Simulation summary

crystal & system & method & remark & result \\
\hline
a-GaZnO (Ga:Zn = 1:2) & Zn atom (bonded to 4 O; 2.48 Å from the defect) at interstitial H (charge +1; as a hydroxyl; nearest metals Zn at 2.5 Å, Ga at 2.5 Å, Zn at 2.6 Å, Zn at 2.9 Å and Zn at 3.1 Å) & HSE06 on r²SCAN geometries & such values missed their lab check; a learned potential made the glass & zinc-67 quadrupolar coupling C_Q 29.4 MHz \\
amorphous Ga-Zn oxide (Ga:Zn = 1:1) & Zn atom (neighbours O at 1.93, 1.97, 2.23 and 2.35 Å; H at 1.66 Å; nearest metal Ga at 2.76 Å; 1.66 Å from the defect) at interstitial H (charge -1; as H on metal; nearest metals Zn at 1.7 Å, Ga at 1.8 Å, Zn at 2.6 Å, Ga at 2.7 Å and Zn at 2.7 Å) & LAK on r²SCAN geometries & such values missed their lab check; a learned potential made the glass; usually not the lowest form at this charge & zinc-67 quadrupolar coupling C_Q -23.4 MHz; quadrupole asymmetry parameter η 0.86 \\
a-InZnO (In:Zn = 1:2) & Zn atom (neighbours O at 1.98, 2.01 and 2.13 Å; H at 1.66 Å; nearest metal In at 2.72 Å; 1.66 Å from the defect) at an O vacancy with one H 2.5 Å away (charge -1; as H on metal; the missing O was bonded to 1 In and 3 Zn; the metals nearest to the vacant site are In at 1.6 Å, Zn at 1.8 Å, Zn at 1.8 Å, Zn at 2.1 Å and In at 3.4 Å) & HSE06 on r²SCAN geometries & such values missed their lab check; a learned potential made the glass; it may ionize in a larger cell; metals trap two of the electrons, and in HSE06 such forms are almost never as stable as charge +1 & zinc-67 quadrupolar coupling C_Q 19.2 MHz; quadrupole asymmetry parameter η 0.88 \\
non-crystalline In–Ga–Zn oxide with [In]:[Ga]:[Zn] = 5:1:6 & Zn atom (bonded to 4 O at 1.90 to 2.19 Å), melt-quench model no. 5, without defects & r²SCAN with semicore states & such values missed their lab check; a learned potential made the glass; the sign means little, as η is near 1 & zinc-67 quadrupolar coupling C_Q -27.2 MHz \\
a-InZnO (In:Zn = 1:5) & Zn atom (bonded to 3 O and 1 H; to 4 O without the defect; 1.73 Å from the defect) at an O vacancy holding one H (charge +1; as H on metal; the missing O was bonded to 4 Zn; nearest metals Zn at 1.9 Å, Zn at 2.0 Å, Zn at 2.1 Å, Zn at 2.1 Å and Zn at 3.5 Å) & LAK on r²SCAN geometries & such values missed their lab check; a learned potential made the glass & zinc-67 quadrupolar coupling C_Q -10.3 MHz \\
a-GaZnO (Ga:Zn = 1:5) & Zn atom (bonded to 5 O; 3.45 Å from the defect) at an O vacancy holding two H (charge 0; as two H on metals; the missing O was bonded to 1 Ga and 3 Zn; nearest metals Ga at 1.6 Å, Zn at 2.1 Å, Zn at 2.2 Å, Zn at 3.0 Å and Zn at 3.5 Å) & HSE06 on r²SCAN geometries & such values missed their lab check; a learned potential made the glass; includes a lasting rearrangement of the glass & zinc-67 quadrupolar coupling C_Q -10.2 MHz \\
non-crystalline In–Ga–Zn oxide with [In]:[Ga]:[Zn] = 10:1:1 & Zn atom (bonded to 5 O; to 4 O without the defect; 2.74 Å from the defect) at interstitial H (charge -1; as a hydroxyl; nearest metals Ga at 2.7 Å, Zn at 2.7 Å, In at 2.8 Å, In at 3.0 Å and In at 3.2 Å) & HSE06 on r²SCAN geometries & such values missed their lab check; a learned potential made the glass; it may ionize in a larger cell; metals trap two of the electrons, and in HSE06 such forms are almost never as stable as charge +1; includes a lasting rearrangement of the glass & zinc-67 quadrupolar coupling C_Q -31.3 MHz \\
amorphous In-Ga-Zn oxide (In:Ga:Zn = 2:1:3) & Zn atom (bonded to 4 O; 3.81 Å from the defect) at an O vacancy (charge 0; the missing O was bonded to 2 In, 1 Ga and 1 Zn; nearest metals In at 2.3 Å, In at 2.4 Å, Zn at 2.5 Å, Ga at 3.0 Å and Zn at 3.2 Å) & HSE06 on r²SCAN geometries & such values missed their lab check; a learned potential made the glass; the sign means little, as η is near 1 & zinc-67 quadrupolar coupling C_Q -20.4 MHz \\
amorphous Ga-Zn oxide (Ga:Zn = 5:1) & Zn atom (with a share of the trapped electrons; neighbours O at 1.91, 1.99 and 2.16 Å; nearest metal Ga at 2.34 Å; 2.56 Å from the defect) at interstitial H (charge -1; as a hydroxyl; nearest metals Zn at 2.5 Å, Ga at 2.5 Å, Zn at 2.6 Å, Ga at 2.8 Å and Ga at 3.0 Å) & HSE06 on r²SCAN geometries & such values missed their lab check; a learned potential made the glass; metals trap two of the electrons; the sign means little, as η is near 1 & zinc-67 quadrupolar coupling C_Q -29.1 MHz; quadrupole asymmetry parameter η 0.89 \\
non-crystalline In–Ga–Zn oxide with [In]:[Ga]:[Zn] = 1:3:6 & Zn atom (bonded to 4 O; 3.08 Å from the defect) at interstitial H (charge -1; as a hydroxyl; nearest metals Zn at 2.3 Å, Zn at 2.4 Å, Ga at 2.6 Å, Zn at 2.6 Å and In at 3.0 Å) & LAK on r²SCAN geometries & such values missed their lab check; a learned potential made the glass; metals trap two of the electrons, and in HSE06 such forms are almost never as stable as charge +1; includes a lasting rearrangement of the glass & zinc-67 quadrupolar coupling C_Q 16.9 MHz \\
amorphous InGaZnO4 (cooled at 270 K/ps) & Zn atom (bonded to 4 O; 3.82 Å from the defect) at two interstitial H from a split H2 (charge 0; as one H on metal and a hydroxyl; the metals nearest to either H are Zn at 1.7 Å, In at 2.1 Å, Zn at 2.5 Å, Zn at 2.5 Å and In at 2.7 Å) & DFT-r2SCAN & such values missed their lab check; a learned potential made the glass & zinc-67 quadrupolar coupling C_Q 22.9 MHz; quadrupole asymmetry parameter η 0.36 \\
non-crystalline In–Ga–Zn oxide with [In]:[Ga]:[Zn] = 1:4:1 & Zn atom (neighbours O at 1.91, 1.97, 2.02 and 2.13 Å; nearest metal In at 3.09 Å; 1.99 Å from the defect) at an O vacancy (charge +2; the missing O was bonded to 2 Ga and 1 Zn; nearest metals Zn at 2.0 Å, Ga at 2.4 Å, Ga at 3.0 Å, Zn at 3.5 Å and In at 3.6 Å) & DFT-r2SCAN & such values missed their lab check; a learned potential made the glass & zinc-67 quadrupolar coupling C_Q 50.5 MHz; quadrupole asymmetry parameter η 0.29 \\